Measurements on Th3N4 (R-3m) find a density of 10400 kg/m³ (hexagonal). With r²SCAN, we obtain for Th3N4 (space group R-3m) a mass density of 10.50 g/cc, a ΔE vs. competing phases of -234 meV/atom and an atomisation energy per atom of 7.12 eV atom⁻¹. Calculations on ZrNbPt6 (space group P4/mmm) with GGA-PBEsol yield a mass density of 17.91 g/cc, a ΔE vs. competing phases of 94 meV/atom and a total DOS at the Fermi energy of 0.72 per eV per atom. With r²SCAN, we obtain for LaBN2 (space group P-1) a mass density of 5.78 g/cc, a ΔE vs. competing phases of -12 meV/atom and an atomisation energy per atom of 6.49 eV atom⁻¹. Calculations on CuGa5Se8 (space group P-42m) with r²SCAN yield a mass density of 5.18 g/cc, a ΔE vs. competing phases of 2 meV/atom and an atomisation energy per atom of 3.40 eV atom⁻¹. With r²SCAN, we obtain for ZrRhCu (space group #63) a mass density of 8.86 g/cc, a ΔE vs. competing phases of 9 meV/atom, an atomisation energy per atom of 5.58 eV atom⁻¹ and a total DOS at the Fermi energy of 0.64 per eV per atom. When MoO3 (Pnma) is measured, the density is 4.696 g/cm³ (299 K). Calculations on molybdenum trioxide (space group #60) with GGA-PBEsol yield a mass density of 4.38 g/cc and a ΔE vs. competing phases of -22 meV/atom. In the lab, InN (P63mc) shows a density of 6.88 g/cm³ (hexagonal, 298 K) and a cohesive energy of 3.86 eV per atom (heats of formation). With r²SCAN, we obtain for wurtzite indium nitride (space group #186) a mass density of 6.86 g/cc and an atomisation energy per atom of 3.69 eV atom⁻¹. With r2SCAN+D4, we obtain for ordered Bi2Te1.5S1.5 (space group #160) a mass density of 7.14 g/cc and a ΔE vs. competing phases of 14 meV/atom. Calculations on Ba3Sn2 (space group #96) with r²SCAN yield a mass density of 5.36 g/cc, a ΔE vs. competing phases of -3 meV/atom and an atomisation energy per atom of 3.33 eV atom⁻¹. With r²SCAN, we obtain for Zr2FeNi6 (space group #12) a mass density of 8.44 g/cc, a ΔE vs. competing phases of 38 meV/atom, an atomisation energy per atom of 5.24 eV atom⁻¹ and a total DOS at the Fermi energy of 0.77 per eV per atom. With r²SCAN, we obtain for Sr4Te3 (space group #166) a mass density of 4.20 g/cc, a ΔE vs. competing phases of 53 meV/atom and a total DOS at the Fermi energy of 0.18 per eV per atom. With r²SCAN, we obtain for Sc3MgRu4 (space group #229) a mass density of 7.33 g/cc, a ΔE vs. competing phases of 97 meV/atom, an atomisation energy per atom of 5.23 eV atom⁻¹ and a total DOS at the Fermi energy of 1.05 per eV per atom.